Computed values

* CHOH adsorbed on Mo(110) precovered with 1.7 PhEt per nm², 1.75 nm² cell, PhEt: ethylbenzene: r2SCAN+rVV10//rev-vdW-DF2 (remark: the same calculation in rev-vdW-DF2 missed its lab check on clean surfaces; an adsorbed state may be short-lived; the search may have missed a lower arrangement of the layer; the clean surface's cell may differ in width) change in adsorption energy from the clean surface (positive if weaker) 0.12 eV
* NH2NH adsorbed on Ru(0001) precovered with 1.9 (Cp) per nm², 1.59 nm² cell: optB88-vdW//rev-vdW-DF2 (remark: the same calculation in rev-vdW-DF2 missed its lab check on clean surfaces; the clean surface's cell may differ in width) change in adsorption energy from the clean surface (positive if weaker) 0.33 eV